RPA@r²SCAN gives the Ta-V-Cr compound TaV5Cr2 (No. 139) (remark: doubtful: it includes the strain energy of another functional's geometry) an energy of mixing ΔE_mix (reference states: V3Cr and Ta3Cr, both in space group P4/mmm) of 10.64 meV per atom.